DFT results

1. methylated amorphous SiO₂ with 2.8 Si-CH₃/nm² and 1.4 OH/nm² (model of SiOCH), reaction O-H* + SiH(NMe2)3 → O-SiH(NMe2)2* + HNMe2 (SiH(NMe2)3 = tris(dimethylamino)silane), 1.45 nm² cell: ωB97M-V//r2SCAN+rVV10 (remark: r2SCAN+rVV10 missed its lab check on barriers; a higher saddle may lie on the way; one patch of a glass that a learned potential made; the slab may have a lower form) E_a from the adsorbed state 0.48 eV, transition-state level, with the zero of energy at the separated reactants -0.40 eV
2. otherwise clean Si(001)-2×1, reaction PHC(CH3)3* → PH* + H* + CH2C(CH3)2(g) (β-hydride elimination; the group's β H atom goes to a surface Si atom that is three or more bonds from its site) at the two atoms of one dimer (Si-PHC(CH3)3 and Si-H), 2.36 nm² cell: r2SCAN+rVV10 (remark: not checked against measurements; the surface rearranged as it relaxed) E_act 1.75 eV, reverse barrier from the adsorbed products 1.39 eV